{"formula": "ZrB₂ (zirconium diboride)", "sg": "P6/mmm, No. 191", "case": "rhodium at an interstitial site (Rhᵢ)", "xc": "PBEsol on r²SCAN geometries", "remark": "not checked against measurements; may not be converged with the cell's size; it pushes an atom of B off its site", "E_sol(Rh) vs. bulk Rh [eV]": 7.67}
{"formula": "Ti3SiC2", "sg": "P63/mmc", "case": "Ga on Si's site", "xc": "PBEsol on r²SCAN geometries", "remark": "not checked against measurements", "dissolution energy of Ga with elemental bulk Ga and Si as reference states [eV]": 0.18}